Calculations on gaseous Hf(OEt)4⁻ (doublet, anion of: tetraethoxohafnium) with ωB97X-D3(BJ) (remark: the ion is at best metastable) yield a stockholder (Hirshfeld) charge on Hf of 0.51 e, a least positive Hirshfeld charge on one ethoxo ligand of -0.39 e, a most positive Hirshfeld charge on one ethoxo ligand of -0.36 e, a Hirshfeld ρs(Hf) of 0.83, a lowest Hirshfeld spin population on one ethoxo ligand of 0.03 and a highest Hirshfeld spin population on one ethoxo ligand of 0.04. Calculations on gaseous HfCl4(OH2)⁻ (doublet, anion of: aquatetrachlorohafnium) with ωB97X-D3(BJ) yield a stockholder (Hirshfeld) charge on Hf of 0.31 e, a lowest Hirshfeld partial charge on any Cl atom of -0.36 e, a max. Hirshfeld charge on one Cl atom of -0.33 e, a Hirshfeld charge on the aqua ligand of 0.07 e, a Hirshfeld ρs(Hf) of 0.82 and a minimum Cl atomic spin population (Hirshfeld) of 0.03. Calculations on gaseous HfO(OH) (name: hydroxooxohafnium) with ωB97X-D3(BJ) yield a stockholder (Hirshfeld) charge on Hf of 0.72 e, a Hirshfeld partial charge on the terminal oxygen bound to the central hafnium of -0.51 e, a Hirshfeld partial charge of the OH fragment of -0.21 e, a Hirshfeld ρs(Hf) of 0.98, an integrated spin density on the monoatomic O ligand of the central Hf (Hirshfeld partitioning) of 0.00 and a Hirshfeld fragment spin population ρ_spin of the hydroxo ligand of 0.01. With ωB97X-D3(BJ), we obtain for gaseous Hf(NMe2)3(NEtMe)⁻ (doublet, anion of: tris(dimethylamido)(ethylmethylamido)hafnium) (remark: the ion is at best metastable) a stockholder (Hirshfeld) charge on Hf of 0.50 e, a least positive Hirshfeld partial charge on a dimethylamido (NMe2) ligand of -0.42 e, a highest sum of Hirshfeld atomic charges within one dimethylamido ligand of -0.34 e, a Hirshfeld group charge of the methylethylamido (NMeEt) ligand of -0.34 e, a Hirshfeld ρs(Hf) of 0.70 and a min. Hirshfeld spin pop., single NMe2 ligand of 0.03.